{"formula": "wurtzite GaN", "sg": "P63mc, #186", "case": "manganese dopant on a gallium site (Mn_Ga), charge -1, spin 5/2, about C3v symmetry, nucleus: Ga with 4 N at 1.95 Å, 5.18 Å from the atom with the most spin", "xc": "HSE", "remark": "the isotropic part lacks core polarization", "principal value of A(⁶⁹Ga) closest to zero [MHz]": 1.60, "intermediate-magnitude principal value of the ⁶⁹Ga hyperfine tensor [MHz]": 1.60, "principal value of A(⁶⁹Ga) with the greatest magnitude [MHz]": 2.31}
{"formula": "β-Ga2O3", "sg": "C2/m", "case": "Fe on Ga's site next to interstitial H, charge +1, spin 5/2, on the Ga site with 6 O at a mean 2.00 Å, about Cs symmetry, nucleus: Ga with 6 O at 1.93 to 2.08 Å, 3.06 Å from the atom with the most spin, mean of 2 alike", "xc": "HSE", "remark": "the isotropic part lacks core polarization", "principal value of A(⁶⁹Ga) closest to zero [MHz]": 2.93, "intermediate-magnitude principal value of the ⁶⁹Ga hyperfine tensor [MHz]": 3.21, "principal value of A(⁶⁹Ga) with the greatest magnitude [MHz]": 5.30}
{"formula": "InGaZnO4", "sg": "P2/m, #10", "case": "lithium dopant on a zinc site (Li_Zn), Ga and Zn ordered in rows, charge +1, spin 1, about C1 symmetry, nucleus: Ga with 5 O at 1.87 to 2.13 Å, 1.91 Å from the atom with the most spin", "xc": "HSE", "remark": "the isotropic part lacks core polarization", "principal value of A(⁶⁹Ga) closest to zero [MHz]": -39.5, "intermediate-magnitude principal value of the ⁶⁹Ga hyperfine tensor [MHz]": -40.3, "principal value of A(⁶⁹Ga) with the greatest magnitude [MHz]": -41.5}
{"formula": "cubic GaAs", "case": "antisite arsenic on the gallium sublattice (As_Ga), charge +1, spin 1/2, about Td symmetry, nucleus: Ga with 4 As at 2.45 to 2.46 Å, 6.13 Å from the atom with the most spin, mean of 12 alike", "xc": "HSE", "remark": "the isotropic part lacks core polarization", "principal value of A(⁶⁹Ga) closest to zero [MHz]": 19.4, "intermediate-magnitude principal value of the ⁶⁹Ga hyperfine tensor [MHz]": 19.4, "principal value of A(⁶⁹Ga) with the greatest magnitude [MHz]": 22.4}